Computed values

According to HSE06, near-interface V_O in a HfO₂/SiO₂/Si(110) heterostructure (a-SiO₂ on the top Si(110) face, 1.2 Å into the SiO₂ from interface 1, site coordination 2 Si) (remark: one site in one model; one charge is only metastable; a charge may be bound only by the small cell; this method missed its lab check) has an E − E_v of Si for the vertical -2 → -1 transition of 1.59 eV, an energy gained by relaxing the defect in charge state -1 from the geometry of charge state -2 of 0.21 eV and a mass-weighted displacement ΔQ between charge states -1 and -2 of 3.5 amu^½ Å.